Task: estimate the r²SCAN result for YSc2InN4 (I4/mmm) (+2% axial strain along [110] at fixed cross-section).
Answer: ⟨dNN⟩ 2.314 Å, smallest first-neighbour distance of scandium 2.317 Å and longest Sc bond length in the first coordination shell 2.360 Å

Q: What does rVV10 give for W2NbS3Se3 (Cm)?
A: The cell volume per atom is 20 Å^3/atom.

Q: What does PBEsol give for YAlN2 (P2/m)?
A: The vt (polycrystal) is 4.661 km/s and the Debye characteristic temperature from elastic data is 681.4 K.

Task: estimate the r2SCAN+D3(BJ) result for Si2TeS3 (Cm).
Answer: E_f -0.6 eV per atom

Q: What does PBEsol give for Mg2Hf4CN (P-3m1)?
A: The lowest ω_opt(Γ) (< 0 if imaginary) is 33.62 cm-1, the phonon contribution to the basal-plane electrical resistivity at room temperature is 18.30 μΩ·cm, the e-ph resistivity at room temperature (I ∥ c) is 60.72 μΩ·cm, the total EPC strength λ is 0.288 and the electronic mean free path at room temperature is 7.516 nm.

Q: What does MACE-MPA-0+D3(BJ) (machine-learned potential) give for Cd4HgSe5 (R3m)?
A: The lowest ω_opt(Γ) (< 0 if imaginary) is 16.85 cm-1.

Q: What does GW (G₀W₀@r2SCAN) give for PtS (P42/mmc) (+1% uniaxial strain along [100])?
A: The calculated min. direct gap is 1.492 eV.
In the lab, unstrained PtS (tetragonal, B17, P42/mmc) shows an optical gap of 0.8 eV (polycrystal).

Q: What does TPSS give for SnSiGe2 (Pmm2)?
A: The cell volume per atom is 26 Å^3/atom.

Q: What does r²SCAN give for Zr3AgZn2 (P4/mmm) (remark: doubtful: it relaxed to a cell whose proportions differ from the given one's by over 8%)?
A: The lowest ω_opt(Γ) (< 0 if imaginary) is 79.61 cm-1.

Task: estimate the GFN1-xTB (tight binding) result for Si7C (Amm2) (remark: without LO-TO splitting).
Answer: highest optical phonon frequency at Γ 509 cm-1

Q: What does PBEsol give for Na4Be4As3P (I4mm)?
A: The bulk modulus B0 is 48 GPa.

Q: What does HSE06+D3(BJ) give for ZrTiSe4 (P2/m)?
A: The lowest ω_opt(Γ) (< 0 if imaginary) is 38.56 cm-1.